Simulation summary

| crystal | space group | functional | calculated minimum direct energy gap [eV] |
|---|---|---|---|
| BaMgTi2O6 | R3, No. 146 | r2SCAN | 3.62 |
| BaSr2Ti2O7 | I4/mmm, No. 139 | HSE06 | 3.54 |